Within HSE06, AuCdAs [P3m1] (remark: doubtful: it relaxed to a cell whose proportions differ from the given one's by over 8%; without LO-TO splitting) is found to have a highest optical phonon frequency at Γ of 151 1/cm.
D023 Pd3In ((100) biaxial strain, ε = -2%) was studied in HSE06, where its density of states N(E) averaged over approximately E_F ± 0.2 eV equals 0.131 states/eV per atom, its strain energy equals 8.488 meV/atom and its ⟨σ_∥⟩ (tension positive) equals -4.534 GPa.
Within r2SCAN, SrPtCuZn [R3m] is found to have an a-axis lattice constant of 4.341 angstrom, a c of 15.77 angstrom, a ρ of 7.969 g/cc and a mean NN distance of 2.640 angstrom.
Within r2SCAN, Be3MgSeTe3 [R3m] is found to have a cell volume per atom of 23.7 A^3/atom.
Within SG4, La3Al2 [Immm] (in the unit cell of La3In2) is found to have a density of states N(E) averaged over approximately E_F ± 0.2 eV of 0.897 states/eV per atom.
GaAlN2 [P3m1] (under 12 GPa) was studied in PBEsol (remark: without LO-TO splitting), where its highest optical phonon frequency at Γ equals 750 1/cm.
AuAlS2 [I-42d] was studied in PET-MAD-S 1.6+D3(BJ) (machine-learned potential), where its cell volume per atom equals 20.5 A^3/atom.
Within r2SCAN, Ga5P2As3 [I-4m2] is found to have an a-axis lattice constant of 3.948 angstrom, a c of 27.85 angstrom, a ρ of 4.862 g/cc and a mean NN distance of 2.410 angstrom.
Within HISS, MgAg2SiTe4 [I-4] (remark: without LO-TO splitting) is found to have a highest optical phonon frequency at Γ of 364 1/cm.
Within PBEsol, Hf3Cu2 [I4/mmm] (under 4 GPa) is found to have a cell volume per atom of 16.8 A^3/atom.
Within PBEsol, Sr2AsI [R-3m] is found to have a formation energy from the elements of -1.54 eV per atom.
Within PET-OMAD-S (machine-learned potential), ZrSn2SiO8 [Cmm2] is found to have a bulk elastic modulus of 210 GPa.
Within MACE-MPA-0 (machine-learned potential), Pt4Zn [I4/m] is found to have a cell volume per atom of 15.3 A^3/atom.
MgLa2GeO6 [C2/m] was studied in DD-RSH-CAM, where its theoretical bandgap equals 6.61 eV.
Within PBEsol, Ru2CuAg [Pmmm] is found to have a formation energy from the elements of 0.54 eV per atom.
Within BEEF-vdW, HgGaAsS [R3m] is found to have a lowest optical phonon frequency at Γ (imaginary shown as negative) of 31.03 1/cm.